First-principles data

According to binary-encounter-Bethe (BEB) theory on Hartree-Fock orbitals with an ωB97M-V threshold, gaseous InCl2(OH) (name: dichloro(hydroxo)indium) (remark: this method missed its lab check) has a peak total electron-impact ionization cross section of 11.2 Å².